- CrB-type MoB, uniaxial strain ∥ [010]: +1.6%: r²SCAN maximum first-shell B–neighbour separation r_max 1.843 angstrom, mean lateral strain ε_lat -0.447 %
- Pb2SeBr2 (R-3m), -2.4% uniaxial strain along [1-100]: r2SCAN+rVV10 hole effective mass (harmonic mean over directions) 0.517 m_0, E_strain 2.023 meV/atom, applied uniaxial stress (σ > 0 for tension) -0.791 GPa
- VPd (P4/mmm): r²SCAN (remark: doubtful) average distance from each atom to its closest neighbor 2.666 angstrom
- InAl₅P₂As₄ (#8): r²SCAN E_form -0.60 eV per atom